Relaxed structures from a DFT study of S on P's site at the In core of the 30° Shockley partial in InP (F-43m)

They can include metastable forms and reference structures, such as a clean host or a free molecule. Learned potentials proposed many of the starting structures, and made any amorphous part.

The defect in the dipole's cell (In288P287S, charge +1), relaxed in r2SCAN:
576
Lattice="22.3452 -20.4671 0.9988 21.172 20.4671 -0.9253 0 0 16.707" pbc="T T T"
P 13.006 9.791 -0.406
In 27.54 7.223 -0.259
P 27.512 9.776 -0.256
In 15.435 10.631 -0.275
In 29.905 10.645 -0.34
P 17.894 6.389 -0.228
P 25.14 6.373 -0.196
In 20.313 7.227 -0.193
P 20.285 9.782 -0.207
In 22.697 10.628 -0.203
P 15.467 13.194 -0.249
P 22.7 13.184 -0.162
In 17.893 14.039 -0.172
In 25.105 14.035 -0.197
In 25.214 3.819 -0.137
P 17.967 16.599 -0.077
P 25.131 16.59 -0.113
In 20.391 17.467 -0.055
In 15.859 0.443 0.033
In 22.938 0.412 0.022
P 13.522 -0.479 0.14
In 27.996 -2.984 0.233
In 13.549 -3.034 0.294
P 30.529 -7.228 0.391
P 32.972 -3.742 0.365
In 11.177 -6.566 0.485
In 32.949 -6.327 0.483
P 11.227 -4.051 0.496
P 8.738 -7.283 0.622
In 6.347 -3.006 0.741
In 35.405 -2.924 0.846
P 6.395 -0.443 0.875
In 4.061 0.469 0.996
P 42.964 -0.441 1.102
In 40.572 0.422 1.169
P 4.407 3.004 1.248
P 35.606 -0.37 1.273
In 6.86 3.834 1.307
P 6.922 6.39 1.422
In 36.012 3.917 1.506
P 9.977 -0.638 1.633
P 35.955 6.447 1.556
In 9.36 7.206 1.617
P 11.893 2.922 1.718
S 33.522 3.174 1.705
In 31.127 7.298 1.705
P 31.13 9.837 1.733
In 11.796 10.672 1.664
In 14.303 3.827 1.844
P 14.244 6.384 1.763
P 28.754 6.392 1.828
P 16.654 9.787 1.823
In 26.308 10.628 1.84
In 28.81 3.839 1.886
P 21.523 6.376 1.903
In 16.669 7.229 1.851
In 23.932 7.224 1.893
P 23.903 9.779 1.883
In 19.074 10.632 1.881
P 19.093 13.19 1.92
P 26.305 13.183 1.877
In 21.508 14.043 1.936
P 31.266 -0.447 1.969
P 19.183 2.976 1.953
P 26.424 2.966 1.956
In 21.595 3.822 1.968
P 21.568 16.602 2.03
In 23.979 17.468 2.002
P 24.174 -0.444 2.108
In 12.245 0.412 2.143
In 19.346 0.427 2.133
In 26.572 0.411 2.069
P 16.945 -0.427 2.184
P 19.526 -17.484 2.3
In 21.938 -16.618 2.252
P 22.005 -14.061 2.336
In 24.423 -13.21 2.342
In 21.995 -6.394 2.339
P 21.927 -3.839 2.262
In 17.102 -2.979 2.299
In 24.34 -2.995 2.269
In 17.207 -13.191 2.397
P 24.445 -10.651 2.372
P 17.198 -10.64 2.426
In 19.611 -9.794 2.376
In 26.867 -9.806 2.417
P 19.582 -7.24 2.358
P 26.858 -7.246 2.385
In 14.753 -6.402 2.448
P 14.708 -3.847 2.409
P 29.234 -3.835 2.357
In 31.654 -2.959 2.391
In 33.515 0.62 2.404
In 29.28 -6.397 2.46
In 9.963 -3.102 2.478
P 31.728 -10.684 2.561
In 12.375 -9.814 2.567
P 12.357 -7.268 2.61
P 34.164 -7.218 2.598
In 7.532 -6.435 2.718
In 36.598 -6.395 2.824
P 7.56 -3.885 2.778
In 7.826 0.431 2.805
P 36.656 -3.83 2.914
In 39.109 -3.013 3.016
P 2.976 -0.44 3.103
P 39.371 -0.461 3.238
In 0.588 0.434 3.164
In 36.982 0.358 3.346
P 8.135 2.93 3.378
P 37.076 2.949 3.575
In 10.593 3.726 3.746
P 10.585 6.31 3.728
In 34.782 7.278 3.677
P 32.351 6.514 3.783
In 13.001 7.214 3.834
P 13.006 9.788 3.772
In 29.921 10.662 3.834
In 32.318 4.006 3.909
In 27.547 7.241 3.922
P 27.523 9.794 3.92
In 15.431 10.639 3.9
P 15.455 13.204 3.925
P 30.019 2.948 3.953
P 15.526 2.971 3.969
In 17.953 3.818 4.026
In 25.213 3.823 4.038
P 17.888 6.375 3.951
P 25.148 6.379 3.979
In 20.306 7.222 3.987
P 20.287 9.78 3.97
In 22.7 10.633 3.976
P 22.716 13.192 4.014
In 17.882 14.04 4.01
In 25.124 14.051 3.98
In 30.113 0.363 4.103
P 22.815 2.969 4.063
P 17.945 16.598 4.112
P 25.192 16.613 4.062
In 20.367 17.462 4.127
P 27.725 -0.458 4.196
P 20.581 -0.438 4.206
In 15.66 0.426 4.236
In 22.974 0.417 4.188
P 23.129 -17.475 4.337
In 25.552 -16.612 4.342
In 20.72 -2.989 4.346
In 18.314 -16.628 4.394
P 25.628 -14.055 4.435
In 20.798 -13.209 4.429
P 23.207 -7.244 4.436
In 18.379 -6.393 4.449
P 18.318 -3.84 4.38
P 25.562 -3.849 4.378
In 27.98 -3.002 4.421
P 13.221 -0.435 4.369
P 18.385 -14.067 4.474
In 28.054 -13.209 4.501
P 20.811 -10.65 4.463
P 28.091 -10.646 4.517
In 16.005 -9.796 4.528
In 23.227 -9.802 4.457
P 15.975 -7.247 4.519
In 25.627 -6.405 4.462
P 32.99 -3.731 4.541
In 13.476 -2.985 4.476
P 13.602 -10.653 4.622
In 30.519 -9.798 4.629
P 30.533 -7.223 4.568
In 11.114 -6.357 4.672
In 32.953 -6.32 4.658
P 11.058 -3.767 4.689
P 8.733 -7.255 4.798
In 6.435 -2.999 4.909
In 35.455 -2.981 5.021
P 6.74 -0.439 4.999
In 4.295 0.428 5.138
In 33.597 0.67 5.199
P 42.882 -0.444 5.292
In 40.495 0.425 5.374
P 4.445 2.982 5.413
P 35.836 -0.473 5.482
In 6.884 3.818 5.464
P 6.933 6.38 5.584
In 35.971 3.917 5.691
P 35.984 6.456 5.749
In 9.364 7.206 5.786
In 11.795 10.673 5.839
P 11.841 2.887 5.926
P 33.583 3.118 5.89
P 14.23 6.361 5.945
In 31.136 7.298 5.905
P 31.131 9.837 5.91
In 14.273 3.796 6.033
In 28.808 3.832 6.038
P 28.758 6.388 5.998
In 16.657 7.218 6.025
P 16.649 9.779 5.995
In 26.308 10.622 6.019
P 19.191 2.975 6.127
P 26.418 2.966 6.129
In 21.602 3.821 6.144
P 21.526 6.375 6.079
In 23.935 7.221 6.068
P 23.902 9.776 6.06
In 19.071 10.625 6.055
P 19.095 13.185 6.091
P 26.299 13.175 6.06
In 21.51 14.043 6.107
P 31.466 -0.387 6.176
P 21.575 16.601 6.194
In 23.985 17.477 6.159
P 16.968 -0.436 6.281
P 24.147 -0.447 6.301
In 19.362 0.425 6.267
In 26.535 0.412 6.273
In 21.919 -16.615 6.427
P 21.924 -3.839 6.449
P 19.503 -17.482 6.473
P 21.998 -14.058 6.513
In 24.415 -13.199 6.519
P 24.446 -10.642 6.548
P 19.582 -7.235 6.543
In 21.995 -6.394 6.521
P 14.71 -3.856 6.535
P 29.261 -3.816 6.53
In 17.102 -2.988 6.455
In 24.336 -2.997 6.452
In 17.218 -13.18 6.579
P 17.205 -10.63 6.613
In 19.615 -9.789 6.558
In 26.869 -9.798 6.597
P 26.866 -7.237 6.562
In 14.759 -6.41 6.606
In 29.291 -6.381 6.637
In 31.685 -2.92 6.571
In 12.102 0.403 6.564
P 31.729 -10.686 6.735
In 12.376 -9.821 6.705
P 12.36 -7.275 6.699
P 34.161 -7.219 6.776
In 7.526 -6.451 6.908
In 9.926 -3.102 6.918
In 36.595 -6.405 7.016
P 7.528 -3.905 7
P 36.647 -3.845 7.127
In 39.088 -2.999 7.207
P 3.006 -0.428 7.191
In 7.682 0.448 7.232
In 0.611 0.435 7.279
P 39.31 -0.445 7.462
In 36.923 0.45 7.607
P 8.09 2.967 7.581
P 9.932 -0.629 7.744
P 37.103 3.006 7.764
In 34.763 7.292 7.85
In 10.561 3.745 7.942
P 10.575 6.324 7.907
P 13.006 9.79 7.947
In 32.355 3.918 7.985
P 32.355 6.465 7.965
In 12.996 7.217 8.01
In 29.909 10.639 8.014
P 15.556 2.976 8.142
P 29.999 2.999 8.131
P 17.895 6.389 8.126
In 27.548 7.218 8.1
P 20.285 9.782 8.147
P 27.515 9.772 8.097
In 15.435 10.63 8.078
P 15.467 13.192 8.103
In 30.174 0.45 8.213
P 22.814 2.966 8.243
In 17.969 3.837 8.198
In 25.218 3.817 8.22
P 25.144 6.372 8.158
In 20.313 7.227 8.162
In 22.697 10.628 8.152
P 22.7 13.184 8.192
In 17.892 14.04 8.182
In 25.105 14.035 8.158
P 25.131 16.59 8.242
P 27.785 -0.438 8.342
P 17.966 16.598 8.276
In 20.39 17.468 8.298
P 20.534 -0.433 8.392
In 15.859 0.443 8.387
In 22.938 0.413 8.376
P 23.134 -17.475 8.5
In 25.559 -16.615 8.499
In 20.702 -2.984 8.523
P 13.522 -0.479 8.493
In 18.336 -16.615 8.586
P 25.631 -14.058 8.599
In 20.805 -13.203 8.611
P 20.82 -10.645 8.641
In 23.234 -9.797 8.636
P 23.216 -7.24 8.612
In 18.365 -6.387 8.629
In 25.634 -6.396 8.638
P 18.294 -3.831 8.559
P 25.577 -3.839 8.552
In 13.549 -3.034 8.647
In 27.996 -2.984 8.589
P 18.396 -14.057 8.655
In 28.06 -13.222 8.667
P 28.091 -10.657 8.691
In 15.988 -9.789 8.707
P 15.956 -7.235 8.701
P 30.529 -7.23 8.745
P 32.977 -3.744 8.722
P 13.577 -10.623 8.802
In 30.517 -9.804 8.804
In 11.177 -6.567 8.839
In 32.949 -6.327 8.837
P 11.227 -4.052 8.849
P 8.739 -7.288 8.975
In 6.347 -3.006 9.095
In 35.417 -2.932 9.202
P 6.395 -0.443 9.229
In 4.061 0.469 9.35
P 42.963 -0.441 9.455
In 40.571 0.422 9.522
P 35.618 -0.397 9.632
P 4.405 3.004 9.6
In 6.858 3.834 9.66
P 6.921 6.39 9.775
In 35.931 3.891 9.873
P 35.974 6.44 9.913
P 9.976 -0.639 9.987
In 9.359 7.206 9.97
In 11.795 10.671 10.017
P 11.893 2.923 10.072
P 33.528 3.128 10.058
P 14.244 6.384 10.117
In 31.144 7.289 10.064
P 31.133 9.832 10.088
In 14.303 3.827 10.197
In 28.824 3.826 10.247
P 28.764 6.384 10.183
In 16.669 7.229 10.204
In 23.937 7.222 10.247
P 16.653 9.788 10.177
P 23.905 9.778 10.237
In 19.074 10.632 10.234
In 26.312 10.625 10.194
P 26.307 13.18 10.23
P 31.266 -0.457 10.328
P 19.186 2.976 10.307
P 26.429 2.966 10.312
In 21.599 3.821 10.323
P 21.526 6.376 10.257
P 19.092 13.19 10.274
In 21.507 14.043 10.29
In 26.573 0.412 10.422
P 21.567 16.602 10.384
In 23.978 17.468 10.356
P 16.946 -0.426 10.538
P 24.174 -0.443 10.461
In 12.245 0.412 10.496
In 19.346 0.427 10.486
In 21.939 -16.619 10.605
P 21.928 -3.837 10.616
In 24.341 -2.994 10.623
P 19.531 -17.484 10.653
P 22.007 -14.061 10.689
In 24.424 -13.21 10.695
P 24.445 -10.652 10.726
In 19.613 -9.79 10.73
P 19.584 -7.236 10.712
P 26.856 -7.249 10.738
In 21.996 -6.392 10.693
P 29.232 -3.841 10.71
In 17.103 -2.978 10.652
In 31.651 -2.958 10.746
In 33.508 0.657 10.682
In 17.206 -13.187 10.752
P 17.204 -10.635 10.78
In 26.867 -9.808 10.771
In 14.753 -6.401 10.802
In 29.278 -6.4 10.813
P 14.709 -3.846 10.762
In 9.963 -3.103 10.832
P 31.727 -10.686 10.915
In 12.375 -9.814 10.922
P 12.358 -7.266 10.964
P 34.164 -7.22 10.952
In 7.534 -6.439 11.072
P 7.561 -3.888 11.131
In 36.599 -6.403 11.18
In 7.826 0.43 11.158
P 36.66 -3.842 11.271
In 39.108 -3.012 11.371
P 2.975 -0.44 11.457
In 0.587 0.434 11.517
P 39.372 -0.462 11.591
In 36.983 0.369 11.7
P 8.135 2.93 11.732
P 37.103 2.956 11.922
In 34.775 7.276 12.013
In 10.593 3.726 12.099
P 10.584 6.31 12.081
P 13.006 9.788 12.125
In 32.378 3.981 12.174
P 32.349 6.509 12.155
In 13.001 7.214 12.187
In 29.925 10.657 12.188
P 15.527 2.971 12.323
P 30.038 2.962 12.322
P 17.888 6.375 12.304
P 25.154 6.377 12.334
In 20.307 7.222 12.339
In 27.555 7.236 12.272
P 20.287 9.78 12.323
P 27.526 9.79 12.274
In 15.431 10.638 12.256
In 22.7 10.632 12.328
P 15.455 13.202 12.283
In 25.125 14.05 12.332
P 22.821 2.97 12.419
In 17.954 3.818 12.379
In 25.222 3.822 12.394
P 22.716 13.192 12.367
In 17.881 14.039 12.364
P 25.192 16.612 12.415
P 27.729 -0.456 12.548
In 22.976 0.418 12.541
In 30.116 0.38 12.452
P 17.945 16.598 12.466
In 20.366 17.462 12.481
P 20.582 -0.437 12.56
In 15.66 0.427 12.589
P 23.129 -17.475 12.692
In 18.323 -16.626 12.749
In 25.551 -16.612 12.696
P 18.319 -3.839 12.733
P 25.562 -3.849 12.731
In 20.721 -2.988 12.699
P 13.22 -0.434 12.722
P 18.392 -14.064 12.825
P 25.628 -14.056 12.789
In 20.801 -13.207 12.783
P 20.814 -10.648 12.816
In 23.229 -9.8 12.81
P 23.207 -7.243 12.789
In 18.38 -6.392 12.803
In 25.627 -6.404 12.815
In 13.476 -2.984 12.829
In 27.98 -3 12.771
In 28.054 -13.209 12.855
P 28.091 -10.647 12.871
In 16.005 -9.794 12.879
P 15.976 -7.245 12.873
P 30.533 -7.224 12.921
P 32.99 -3.733 12.893
P 13.604 -10.652 12.976
In 30.519 -9.799 12.983
In 11.114 -6.357 13.026
In 32.952 -6.319 13.011
P 11.058 -3.767 13.043
P 8.734 -7.258 13.152
In 6.435 -3 13.261
In 35.458 -2.982 13.371
P 6.739 -0.44 13.352
In 4.295 0.427 13.491
In 33.591 0.632 13.48
P 42.883 -0.444 13.647
In 40.495 0.425 13.724
P 35.84 -0.479 13.83
P 4.445 2.982 13.767
In 6.884 3.817 13.817
P 6.933 6.379 13.938
In 35.961 3.909 14.014
P 35.984 6.45 14.088
In 9.364 7.206 14.14
P 33.585 3.084 14.232
In 11.795 10.673 14.193
P 11.841 2.888 14.279
P 14.23 6.361 14.298
In 31.137 7.299 14.253
P 31.131 9.838 14.271
In 14.274 3.796 14.386
In 28.82 3.831 14.387
P 21.526 6.375 14.432
P 28.76 6.388 14.358
In 16.657 7.217 14.379
In 23.935 7.221 14.419
P 16.649 9.779 14.35
P 23.902 9.776 14.413
In 19.071 10.625 14.408
In 26.308 10.622 14.369
P 19.096 13.184 14.445
P 26.299 13.175 14.413
P 31.466 -0.392 14.525
P 19.191 2.975 14.48
P 26.428 2.968 14.49
In 21.602 3.821 14.496
In 21.51 14.043 14.46
P 21.576 16.602 14.547
In 23.985 17.477 14.512
P 16.968 -0.436 14.634
In 19.362 0.425 14.621
In 26.537 0.412 14.622
P 24.149 -0.446 14.655
P 19.51 -17.482 14.83
In 21.923 -16.615 14.785
P 21.925 -3.839 14.802
In 17.102 -2.987 14.808
In 24.337 -2.997 14.805
P 22 -14.058 14.867
In 17.217 -13.182 14.924
In 24.416 -13.2 14.874
P 24.445 -10.642 14.902
In 19.615 -9.789 14.91
P 19.582 -7.235 14.896
P 26.865 -7.238 14.915
In 21.995 -6.393 14.874
P 14.71 -3.856 14.888
P 29.256 -3.819 14.882
In 31.678 -2.919 14.918
In 12.103 0.404 14.918
P 17.206 -10.631 14.964
In 26.869 -9.799 14.95
In 14.759 -6.409 14.959
In 29.289 -6.384 14.989
P 31.729 -10.686 15.089
In 12.376 -9.819 15.053
P 12.36 -7.274 15.053
P 34.161 -7.218 15.129
In 7.526 -6.45 15.26
In 9.927 -3.101 15.272
In 36.594 -6.403 15.372
P 7.529 -3.905 15.353
P 36.644 -3.841 15.484
P 3.006 -0.428 15.545
In 39.087 -3 15.56
In 0.611 0.435 15.633
In 7.682 0.447 15.585
P 39.314 -0.445 15.817
In 36.925 0.439 15.943
P 8.091 2.966 15.934
P 9.932 -0.628 16.097
P 37.094 2.999 16.098
In 32.336 3.941 16.248
In 34.772 7.298 16.177
In 10.561 3.746 16.296
P 10.575 6.324 16.261
P 32.363 6.472 16.329
In 12.997 7.218 16.364
In 30.175 0.44 16.549
P 15.555 2.976 16.495
P 30.014 2.993 16.501
P 22.811 2.966 16.597
In 17.968 3.837 16.55
P 20.534 -0.433 16.746
P 27.785 -0.436 16.696
P 23.137 -17.476 16.857
In 18.338 -16.615 16.936
In 25.561 -16.614 16.854
P 18.294 -3.832 16.913
P 25.577 -3.838 16.906
In 20.702 -2.985 16.877
P 18.392 -14.058 17.006
P 25.632 -14.057 16.954
In 20.804 -13.203 16.964
In 28.061 -13.222 17.022
P 28.092 -10.656 17.045
P 20.818 -10.646 16.994
In 23.233 -9.797 16.99
P 23.216 -7.24 16.966
In 18.365 -6.388 16.982
In 25.634 -6.396 16.991
In 15.99 -9.789 17.056
P 15.956 -7.235 17.054
P 13.576 -10.621 17.153
In 30.518 -9.803 17.158
